Computed values

According to RPBE on r²SCAN geometries, an extra Sb atom in amorphous W2C (relaxed from the largest voids, mean over sites) (remark: the same calculation in r2SCAN missed its lab check; a learned potential made the glass; other atoms move most in some hops; an estimate, as the glass settled further at some sites; single hops understate the barrier to diffusion) has a solution energy at the transition state of the lowest-barrier hop (bulk Sb reference) of 4.89 eV.